Computed values

With mBEEF, we obtain for neutral interstitial I in HgAcO6I (space group #149) (27-atom supercell) a cell spin magnetic moment of 1 Bohr magnetons and a largest atomic spin magnetic moment of 0.426 Bohr magnetons. With DFT-LDA, we obtain for a (100)-oriented surface of Pt2MnTa (space group #139) (7.7-Å-thick slab) a net spin moment of 0.7 Bohr magnetons per atom. With DFT (PBEsol), we obtain for a (010)-oriented surface of ZnBeS2 (space group #26) (6.3-Å-thick slab) an electron affinity (EA) of 3.0 eV. Calculations on Bi substituting for Sn (4-fold site) in Sn2GeSi3N8 (space group R3m) (1 in 4) with DFT (PBEsol) (remark: doubtful) yield a substitutional energy of 3.0 eV. Calculations on a sheet of SnTeS4 (space group #10) (1-layer slab) with r2SCAN+D3(BJ)-ATM yield a cleavage energy of 0.2 J m-2. With SG4, we obtain for InPd6La2 (space group #164) (remark: doubtful) an electronic density of states near the Fermi level (within about 0.2 eV) of 0.322 states/eV per atom. Calculations on a neutral Ta antisite on the Mo site (next to 1 S and 5 Se) in Mo2TaS3Se3 (space group #8) (27-atom supercell) with rVV10 yield an electronic density of states near the Fermi level (within about 0.4 eV) of 0.460 states/eV per atom. Calculations on Hg substituting for Ga in Ga6PdPtBa2 (space group #166) (1 of 18 replaced) with r2SCAN+rVV10+SOC yield an electronic density of states near the Fermi level (within about 0.4 eV) of 0.292 states/eV per atom. With DFT-LDA, we obtain for a (010)-oriented surface of CdCs2AsH (space group #11) (4.5-Å-thick slab) an ionisation energy of 3.1 eV. With HSE06 hybrid DFT, we obtain for Ag substituting for Cu (4-fold site) in Cu2Y2O5 (space group #62) (1 of 8 replaced) a calculated maximum gap around the Fermi energy of 2.498 eV and a calculated E_gap (HOMO-LUMO) of 0.000 eV. Calculations on F substituting for O (next to 3 Ir) in Ir3MoO8 (space group #148) (1 of 16 replaced) with SCAN yield an electronic density of states near the Fermi level (within about 0.4 eV) of 0.362 states/eV per atom. With PET-OMAD-S (machine-learned potential), we obtain for the (110) surface of Na3BrI2 (space group I4/mmm) (12.6 Å film) a surface energy of 0.1 J m-2. Calculations on a neutral missing Zr atom (site 2 of 2) in WTa2Zr2C5 (space group #8) (30-atom supercell, elemental reference states) with r2SCAN meta-GGA yield a defect formation enthalpy ΔH_f of 5.9 eV. With r2SCAN+D3(BJ)-ATM, we obtain for a sheet of Pt3PdSe8 (space group R-3m) (1 layer) an electron affinity (EA) of 4.8 eV. With DFT-LDA, we obtain for Ni substituting for Rh in VRh (space group P4/mmm) (1 in 16) (remark: doubtful: it includes the strain energy of another functional's geometry) a substitutional energy of 0.3 eV. Calculations on a (11-20)-oriented surface of SnPbK2As2 (space group #156) (10.5-Å-thick slab) with DFT (PBEsol) yield a surface energy of 0.5 J m-2. With vdW-DF2, we obtain for Co substituting for Fe in AlFeRu2 (space group #166) (1 of 8 replaced) an electronic density of states near the Fermi level (within about 0.4 eV) of 0.813 states/eV per atom, an electron spin polarization in an energy window around E_F of 3.79 %, a cell spin magnetic moment of 2.698 Bohr magnetons and a largest atomic spin magnetic moment of 2.541 Bohr magnetons. Calculations on Sc4MoWO12 (space group Amm2) with DFT (PBEsol) yield a calculated VBM–CBM gap of 3.1 eV. With HSE06 hybrid DFT, we obtain for a (001)-oriented surface of Ga2CdGeO6 (space group #15) (7.9-Å-thick slab) a calculated VBM–CBM gap of 2.6 eV. Calculations on a neutral missing Ga atom in GaAu2Sr5 (space group #69) (32-atom supercell) with DFT (PBEsol) (remark: doubtful: it relaxed to a cell whose proportions differ from the given one's by over 8%) yield an electronic density of states near the Fermi level (within about 0.4 eV) of 0.808 states/eV per atom. With PET-MAD-S 1.6 (machine-learned potential), we obtain for Ta2Hf2Mo3ZrC4N4 (space group #12) a Debye temperature Θ_D from the average sound velocity of 504.8 K. Calculations on SrHN (space group Pnma) with HSE06 hybrid DFT (remark: doubtful: it includes the strain energy of another functional's geometry) yield an enthalpy of formation of -0.7 eV/atom. With HSE06 hybrid DFT, we obtain for HfLa2MgO6 (space group #14) an enthalpy of formation of -3.5 eV/atom. Calculations on Ga7Fe5Zr (space group #5) with PBEsol+DMFT yield a largest screened d-shell local moment in the paramagnetic phase of 1.690 Bohr magnetons and a largest instantaneous d-electron local moment of 2.272 Bohr magnetons. With HSE06 hybrid DFT, we obtain for a (010) film of GaFeSc4 (~12 Å thick, indexed on the ordered crystal's axes) a calculated VBM–CBM gap of 0.0 eV. Calculations on C substituting for N in RhCaN (space group #123) (1 of 8 replaced) with PBEsol+DMFT yield a largest screened d-shell local moment in the paramagnetic phase of 0.107 Bohr magnetons and a largest instantaneous d-electron local moment of 1.241 Bohr magnetons. Calculations on AlLa2Si (space group #26) with HISS yield an electronic density of states near the Fermi level (within about 0.4 eV) of 0.684 states/eV per atom. Calculations on a neutral Cl interstitial in KNiRhCl6 (space group P312) (27-atom cell, from the pure elements) with r2SCAN meta-GGA yield a defect formation enthalpy ΔH_f of 1.0 eV. Calculations on a (100)-oriented surface of Cu2SiSSe2 (space group #36) (11.4-Å-thick slab) with HSE06 hybrid DFT yield an average distance from each atom to its closest neighbor of 2.240 angstrom, a vertical distance between the film's topmost and bottommost nuclei of 9.617 angstrom and a smallest interatomic separation of 2.197 angstrom. With MACE-MPA-0 (machine-learned potential), we obtain for Ga8Au3Ag3Sr2 (space group #71) an incompressibility of 57 GPa. Calculations on Zr2Ge (space group P4/nmm) with PET-MAD-S 1.6 (machine-learned potential) yield a G_Hill of 39.45 GPa, a VRH Young's modulus of 105.3 GPa, an elastic stiffness coefficient c11 of 124.8 GPa, an elastic stiffness coefficient c12 of 100.1 GPa, an elastic stiffness coefficient c13 of 75.00 GPa and an elastic stiffness coefficient c33 of 213.8 GPa. With r2SCAN meta-GGA, we obtain for a (010)-oriented surface of Zn5Pd (space group #38) (7.0-Å-thick slab) an average distance from each atom to its closest neighbor of 2.535 angstrom, a vertical distance between the film's topmost and bottommost nuclei of 6.164 angstrom and a smallest interatomic separation of 2.481 angstrom.